We ran ωB97X-D3(BJ) on a gas-phase ligand-exchange intermediate (reactants MoO2I2 + TiCl4, products MoO2ClI + TiCl3I) (singlet state, old and new bonds both present) and found that its Mo–I separation for the bond that undergoes scission in the reaction is 2.75 Å, its Mo-I Mayer bond order (bond broken by the reaction) is 0.71, its Ti–Cl separation for the bond that undergoes scission in the reaction is 2.43 Å, its Ti-Cl Mayer bond order (bond broken by the reaction) is 0.62, its d(Mo–Cl) for the bond formed by the reaction is 2.52 Å and its Mayer bond order for the molybdenum–chlorine bond established in the course of the reaction is 0.55.
When the gas-phase ligand-exchange reaction MoBr4 + SiH2I2 → MoBr3I + SiH2BrI is calculated with ωB97X-D3(BJ), the r(Mo–I) for the bond formed in the first product is 2.54 Å, the MBO of the newly formed Mo–I bond in product 1 is 1.28, the first product's Hirshfeld charge on molybdenum is 0.45 e, the Si-Br distance (new bond, second product) is 2.20 Å, the MBO of the newly formed Si–Br bond in product 2 is 1.17 and the q(Si) (Hirshfeld, second product) is 0.27 e.